Simulation summary

TaZr2MoB8 [Pmmm] | GGA-PBE | density of states within about 0.4 eV of the Fermi energy: 0.282 states/eV per atom
Sn2Si4C5Ge [Pm], -1.2% uniaxial strain along [100] | r²SCAN | density of states within about 0.4 eV of the Fermi energy: 0.085 states/eV per atom | strain-induced change in total energy: 1.266 meV per atom | uniaxial stress (tension positive): -2.430 GPa
MnNi2Sb [P42/mmc] | LDA (remark: not the ground state) | density of states within about 0.4 eV of the Fermi energy: 0.691 states/eV per atom | spin polarisation near the Fermi level: -10.73 % | highest spin magnetic moment among all atomic sites: 3.395 μ_B | ΔE vs. Fm-3m order: 177.3 meV per atom
lanthanum titanium aluminum oxide (La3Ti2AlO9) [P-3m1, No. 164], +4.5% shear strain between [0001] and [11-20] | GGA-PBE | density of states within about 0.4 eV of the Fermi energy: 0.380 states/eV per atom | spin polarisation near the Fermi level: 10.72 % | highest spin magnetic moment among all atomic sites: 0.273 μ_B | strain-induced change in total energy: 5.784 meV per atom | τ: 3.519 GPa
magnesium cadmium manganese oxide (MgCdMnO3) [P3m1, No. 156], on the lattice of MgCdZnO3 | GGA-PBEsol | density of states within about 0.4 eV of the Fermi energy: 0.116 states/eV per atom | spin polarisation near the Fermi level: 46.32 % | highest spin magnetic moment among all atomic sites: 4.303 μ_B
tantalum niobium phosphide (TaNb6P7) [R-3m, No. 166] | AM05 | density of states within about 0.4 eV of the Fermi energy: 0.706 states/eV per atom
Ag-Cu-Al compound AgCu2Al [P3m1, No. 156] | GGA-PBE (remark: doubtful) | density of states within about 0.4 eV of the Fermi energy: 0.254 states/eV per atom
Ti6CN5 [C2/m, No. 12], +3% biaxial strain in the (001) plane | GGA-PBEsol | density of states within about 0.4 eV of the Fermi energy: 0.415 states/eV per atom